First-principles data

## the gas-phase dissociative ionization e⁻ + TiCl3(OEt) → TiCl2(OEt) + Cl⁺ + 2 e⁻
B2GP-PLYP-D3(BJ)//ωB97X-D3(BJ) results
remark: not checked against measurements
thermochemical threshold energy at 0 K: 17.05 eV

## gas-phase dissociative electron attachment e⁻ + 4-NCC6H4NH2 → C7H5N2⁻ (SMILES N#Cc1ccc([NH])cc1) + H, parent molecule: 4-aminobenzonitrile
B2GP-PLYP-D3(BJ)//ωB97X-D3(BJ) results
remark: not checked against measurements
thermochemical threshold energy at 0 K: 1.47 eV